Computed values

We ran DFT (PBEsol) on cubic strontium manganese trioxide (remark: not the ground state) and found that its isotropic shear modulus μ (Hill approximation) is 113.8 GPa, its Young's modulus (Voigt–Reuss–Hill average) is 283.8 GPa, its elastic stiffness c11 is 327.9 GPa, its elastic stiffness c12 is 115.8 GPa, its elastic stiffness c44 is 119.4 GPa and its max. atomic spin moment ms is 2.603 Bohr magnetons. Measurements on it find an ordered moment of 2.6 μB (cubic, for Mn, 77 K).
When ReWS₃Se (P3m1) is calculated with PBE+D3(BJ), the bulk modulus B0 is 51 GPa.
We ran PET-OMat-S (machine-learned potential) on Al₂GaAs₃ (I-4m2) (with the lattice vectors of GaAl₂P₃) and found that its isotropic shear modulus μ (Hill approximation) is 37.69 GPa, its Young's modulus (Voigt–Reuss–Hill average) is 101.3 GPa, its elastic stiffness c11 is 167.0 GPa, its elastic stiffness c12 is 64.13 GPa, its elastic stiffness c13 is 91.96 GPa and its elastic stiffness c33 is 139.2 GPa.
When VIn₂Ni₃O₈ (R-3m) is calculated with PBE+U, the max. atomic spin moment ms is 1.780 Bohr magnetons.
When cubic rubidium tribromoplumbate (2 GPa) is calculated with WC, the me* is 0.18 m_e.
We ran hybrid DFT (HSE06) on GaIn₂As₃ (P3m1) and found that its computed band gap Eg is 0.16 eV.
We ran DFT (LDA) on Zn₃Hg₂SeTe₄ (Imm2) and found that its atomic volume is 28.5 Å3/atom.
When AuCoFe (Pmm2) is calculated with DFT (PBE) (remark: doubtful: it includes the strain energy of another functional's geometry), the formation enthalpy is 0.18 eV/atom.
We ran DFT (PBEsol) on GaSc₃YN₅ (R3m) (remark: doubtful: the gap is so narrow that the bands may be inverted) and found that its me* is 0.27 m_e.
We ran DFT (LDA) on Zr₂SrPbO₆ (Fm-3m) and found that its formation enthalpy is -3.22 eV/atom.
When Zn₅Mg₃O₈ (Cm) is calculated with mBJ, the computed min. direct gap is 3.330 eV.
When CoFe₆ (C2/m) (-1.5% [001] uniaxial strain) is calculated with DFT (PBE), the a is 16.40 Å, the b-axis lattice constant is 4.035 Å, the unit-cell edge length c is 2.425 Å, the volumetric mass density is 8.197 g cm⁻³, the mean NN distance is 2.425 Å and the minimum distance from Co to its nearest neighbors is 2.425 Å.
We ran r²SCAN+rVV10 on Pb2TiSnO6 (P4/mmm) (remark: doubtful) and found that its hole conductivity effective mass (directional harmonic mean) is 0.526 m_e.
We ran PET-MAD-S 1.6 (machine-learned potential) on PbCdPF (P-6m2) and found that its atomic volume is 27.6 Å3/atom.
When AlGa₂B₃N₆ (P-6) is calculated with PET-OMAD-S+D3(BJ) (machine-learned potential), the formation enthalpy is -0.72 eV/atom.
We ran DFT (PBEsol) on VGe₂Sb (R3m) and found that its density of states within about 0.2 eV of the Fermi energy is 0.751 states/eV per atom and its mean magnitude of the group velocity on the Fermi surface is 2.506 10⁵ m/s.